1. ordered LaTa0.5Nb0.5O4 in Cm: DFT-r2SCAN energy of mixing from LaTaO4 and LaNbO4 in the Cmc21 structure 0.490 meV/atom
2. Ta3Mo2Rh in Cmmm: DFT-r2SCAN formation energy -0.35 eV/atom
3. AlSnO3 in P-31m, (10-11) slab, 10.8 Å thick film: DFT-r2SCAN ionization potential 6.90 eV
4. PtPb2 in I4/mcm: SevenNet-l3i5 (machine-learned potential) formation energy -0.16 eV/atom
5. hexagonal diamond Si in P63/mmc, Cd substituting for Si, 1 in 48: r2SCANh largest spin moment on one atom 0.084 μB
6. BaInP in Pnma, (100) slab, 11.4 Å thick film: DFT-r2SCAN mean distance to the nearest neighbour 2.718 Å, distance between the film's outermost nuclei 9.786 Å, shortest distance between two atoms 2.480 Å
7. Hf6PdGa2 in P-62m, (10-10) slab, 13.5 Å thick film: DFT-HSE06 calculated band gap 0.00 eV
8. NiMoO4 in Cmcm, (110) slab, 4.7 Å thick film: r2SCAN+rVV10 electron affinity 5.63 eV
9. La3LuO6 in R-3, neutral oxygen monovacancy (VO) (site 2 of 2), 40-atom host supercell, chemical potentials taken from the elemental phases: DFT-r2SCAN formation energy 6.91 eV
10. ScPtGaAl in Cmc21, (010) surface, 9.7 Å film: DFT-r2SCAN work function 3.48 eV
11. ordered Hf0.25Ti0.75Se2 in P1: sX-LDA (remark: doubtful: it includes the strain energy of another functional's geometry) energy of mixing from HfSe2 and TiSe2 in the Pca21 structure 7.318 meV/atom
12. L12 Pd3Sn, yttrium on the tin site (YSn), 1 in every 8 substituted: DFT-r2SCAN lattice constant a 4.015 Å, mean distance from the doped site to its 12 nearest neighbours 2.876 Å, change in volume per atom 0.918 %
13. CaCuAl in I4/mmm, neutral aluminum interstitial (Al_i), 30-atom supercell: r2SCAN+rVV10 density of states within about 0.4 eV of the Fermi level 0.336 states/eV per atom
14. NaSrAs in F-43m, (110) slab, 15.1 Å thick film: DFT-HSE06 calculated band gap 1.45 eV
15. Pt12AgZn3 in P4/mmm, neutral Pt vacancy (site 5 of 5), 32-atom cell, from the pure elements: DFT-r2SCAN formation energy 1.14 eV
16. La4Ni3Sb8 in Fmm2, gallium on the antimony site (GaSb) (site 3 of 3), 1 in every 16 substituted: r2SCAN+SOC (remark: doubtful: it includes the strain energy of another functional's geometry) substitution energy 0.73 eV
17. HfAuIn in Cmcm: SOGGA11 density of states within about 0.4 eV of the Fermi level 0.365 states/eV per atom
18. TaZrS4 in P2/m, neutral Ta interstitial, 24-atom cell, from the pure elements: rVV10 formation energy 0.03 eV
19. Ra2ScSbO6 in Fm-3m, magnesium on the scandium site (MgSc), 1 in every 4 substituted: DFT (LDA) (remark: doubtful) net spin moment of the cell 0.269 μB, largest spin moment on one atom 0.023 μB
20. ordered Hf0.5Zr0.5N in P-6m2, neutral zirconium monovacancy (VZr), 48-atom supercell: DFT-HSE06 density of states within about 0.4 eV of the Fermi level 0.206 states/eV per atom
21. IrInO4 in P2/c, (001) slab, 7.9 Å thick film: DFT-r2SCAN mean distance to the nearest neighbour 1.940 Å, distance between the film's outermost nuclei 7.086 Å, shortest distance between two atoms 1.810 Å
22. SrMnGe in P4/nmm, (100) slab, 6.0 Å thick film: DFT-r2SCAN (remark: doubtful: it includes the strain energy of another functional's geometry) surface energy 0.99 J/m2
23. BeZnS2 in Cm, (010) surface, 7.2 Å film: DFT-r2SCAN ionization potential 6.57 eV
24. mitrofanovite Pt3Te4, gallium on the platinum site (GaPt) (next to 3 Pt and 3 Te), 1 in every 12 substituted: DFT-r2SCAN density of states within about 0.4 eV of the Fermi level 0.338 states/eV per atom
25. ordered Sr0.5Ca0.5MgAg2 in Pmm2: LAK (remark: doubtful: it includes the strain energy of another functional's geometry) formation energy -0.12 eV/atom
26. Ir3Se2Te4 in C2/m, (100) slab, 9.7 Å thick film: DFT-HSE06 (remark: doubtful: it includes the strain energy of another functional's geometry) surface energy 0.92 J/m2
27. Ag2Al2SSe3 in C2, (100) surface, 10.8 Å film: DFT-r2SCAN electron affinity 4.40 eV
28. LiSr3TaO6 in R-3c, neutral tantalum monovacancy (VTa), 44-atom supercell: revM11 (remark: doubtful) calculated widest gap near the Fermi level 5.647 eV
29. Ta4TiVO12 in Cm: BEEF-vdW (remark: doubtful: it includes the strain energy of another functional's geometry) energy of mixing from Ta2TiO6 and Ta2VO6 in the Cm structure 0.455 meV/atom
30. Co3Pt in I4/mmm, (100) slab, 7.2 Å thick film: DFT-r2SCAN magnetic moment 1.57 μB/atom
31. Pb2CdSnTe4 in R3m, (11-20) slab, 11.2 Å thick film: DFT-HSE06 surface energy 0.25 J/m2
32. alpha-PbO2-type GeO2: DFT-HSE06 elastic Debye temperature 768.7 K [measured: GeO2 (amorphous): Debye temperature = 309 K (low-temperature limit)]